Simulation summary

At the r2SCAN level, IrRhZnAl (#216) shows a ρ(300 K) of 2.8 μΩ·cm.